According to r²SCAN+rVV10, the reaction BH3(g) → BH2* + H* (dissociative adsorption) at the two atoms of one dimer (bare Ge and bare Ge) on clean Ge(001)-2×1, strained by −1.5% in its plane (2.48 nm² cell) (remark: this method missed its lab check on barriers) has an activation barrier (from the adsorbed state) of 0.13 eV and a transition-state energy (relative to the separated reactants) of -1.33 eV.